Calculated properties

At the HSE06 level, NiPd2Sn4 in Cm shows a density of states within about 0.2 eV of the Fermi energy of 0.296 states/eV per atom.
According to LDA, ZrCu4Cd in F-43m (on the lattice of ZrCu4Zn) has a density of states within about 0.2 eV of the Fermi energy of 0.199 states/eV per atom.